Computed values

Calculations on amorphous As21Ge21S58 with r²SCAN+rVV10 (remark: a learned potential made the glass; this method failed its lab check; its conductivities tend to be low) yield a κ_AF at 600 K of 0.207 W m-1 K-1.